Task: estimate the r²SCAN+rVV10 result for I41/a SrZnF4(001) on C2/m As2Te3(001).
Answer: work of separation 0.27 J/m², shortest distance across 2.90 Å and interface dipole -0.04 eV

Task: estimate the r²SCAN+rVV10 result for the cubic TiW(100) [bcc (100)]/orthorhombic GeAsSe(001) interface (remark: this method failed a lab check: work of separation).
Answer: work of separation 3.02 J/m²

Q: What does r²SCAN+rVV10 give for the Chevrel-phase Mo<sub>3</sub>Te<sub>4</sub>(01-12)/c-BN(110) interface (remark: this method failed a lab check: work of separation)?
A: The work of separation is 0.24 J/m².

Q: What does r²SCAN+rVV10 give for the tetragonal Hf<sub>2</sub>Si(211)/orthorhombic YGe<sub>3</sub>(001) interface?
A: The work of separation is 2.72 J/m², the shortest distance across is 2.35 Å and the contact potential is 0.12 eV.

Q: What does r²SCAN+rVV10 give for the tetragonal CdSiAs<sub>2</sub>(101)/tetragonal MgSiAs<sub>2</sub>(101) interface, coincidence cell 2?
A: The work of separation is 1.73 J/m², the shortest distance across is 2.35 Å and the interface dipole is 0.23 eV.

Task: estimate the r²SCAN+rVV10 result for P63/mmc VP(10-10) on Im-3m W(100).
Answer: work of separation 4.30 J/m², shortest distance across 2.37 Å and contact potential 0.63 eV

Task: estimate the r²SCAN+rVV10 result for R-3m BaGeF6(01-12) on R-3c AlF3(10-14).
Answer: work of separation 0.89 J/m², shortest distance across 1.86 Å and interface dipole -2.19 eV

Task: estimate the r²SCAN+rVV10 result for KBr(110) covered by Rh(001) (remark: this method failed a lab check: a work of adhesion's change between two substrates).
Answer: work of separation 0.72 J/m², work of adhesion (at most twice the metal's surface energy) 0.72 J/m² and contact angle 140 degrees

Task: estimate the r²SCAN+rVV10 result for the tetragonal Pt<sub>3</sub>Ge(101)/cubic LiZn(111) interface.
Answer: work of separation 2.87 J/m², shortest distance across 2.37 Å and contact potential 2.29 eV

Task: estimate the r²SCAN+rVV10 result for the trigonal Sc<sub>2</sub>C(0001)/hexagonal WSe<sub>2</sub>(0001) interface (remark: this method failed a lab check: work of separation).
Answer: work of separation 1.87 J/m²

Task: estimate the r²SCAN+rVV10 result for P63mc CdSe(11-20) on P3121 Te(10-10).
Answer: work of separation 0.22 J/m², shortest distance across 3.32 Å and interface dipole 0.16 eV

Q: What does r²SCAN+rVV10 give for the hexagonal TiSe(10-10)/monoclinic CaTiSiO<sub>5</sub>(100) interface (remark: this method failed a lab check: work of separation)?
A: The work of separation is 0.65 J/m².

Q: What does r²SCAN+rVV10 give for the tetragonal InGaAs<sub>2</sub>(100) [zincblende (110)]/tetragonal Rb<sub>2</sub>CaH<sub>4</sub>(001) interface?
A: The work of separation is 0.41 J/m², the shortest distance across is 1.80 Å and the interface dipole is 2.43 eV.

Task: estimate the r²SCAN+rVV10 result for the pyroxene-type BiGaO<sub>3</sub>(001)/anti-PbCl2-type Cs<sub>2</sub>S(100) interface.
Answer: work of separation 0.51 J/m², shortest distance across 2.66 Å and interface dipole 3.20 eV

Q: What does r²SCAN+rVV10 give for Fm-3m TiC(100) on I-42d CuBSe2(110) (remark: this method failed a lab check: work of separation)?
A: The work of separation is 0.57 J/m².

Q: What does r²SCAN+rVV10 give for the NiAs-type RhTe(10-10)/cubic PbSe(100) interface (remark: this method failed a lab check: work of separation)?
A: The work of separation is 0.38 J/m².

Q: What does r²SCAN+rVV10 give for Im-3m Ta(100) on I4/mmm MoSi2(001)?
A: The work of separation is 5.03 J/m², the shortest distance across is 2.70 Å and the contact potential is -0.33 eV.

Task: estimate the r²SCAN+rVV10 result for the NiAs-type RhTe(10-10)/tetragonal Zr<sub>3</sub>Ge(110) interface.
Answer: work of separation 3.44 J/m², shortest distance across 2.56 Å and contact potential 0.99 eV

Q: What does r²SCAN+rVV10 give for the tetragonal CdZnTe<sub>2</sub>(100) [zincblende (110)]/scheelite-type HfGeO<sub>4</sub>(112) interface?
A: The work of separation is 0.81 J/m², the shortest distance across is 1.89 Å and the interface dipole is -0.78 eV.

Q: What does r²SCAN+rVV10 give for P41212 Ti5Si4(100) on Pnnm PtGe2(101)?
A: The work of separation is 3.31 J/m², the shortest distance across is 2.39 Å and the contact potential is -0.70 eV.

Task: estimate the r²SCAN+rVV10 result for the cubic SrMg(110)/wolframite InNbO<sub>4</sub>(110) interface (remark: this method failed a lab check: work of separation).
Answer: work of separation 2.52 J/m²

Task: estimate the r²SCAN+rVV10 result for the tetragonal Ti<sub>3</sub>Ge(110)/rhombohedral CdCN<sub>2</sub>(01-12) interface (remark: this method failed a lab check: work of separation).
Answer: work of separation 1.95 J/m²

Q: What does r²SCAN+rVV10 give for the cubic NiAl(110)/cubic Ag<sub>2</sub>O(110) interface (remark: this method failed a lab check: work of separation)?
A: The work of separation is 3.08 J/m².

Task: estimate the r²SCAN+rVV10 result for the cubic Sc<sub>2</sub>O<sub>3</sub>(110)/cubic Lu<sub>2</sub>O<sub>3</sub>(110) interface.
Answer: work of separation 3.33 J/m², shortest distance across 2.08 Å and interface dipole 0.74 eV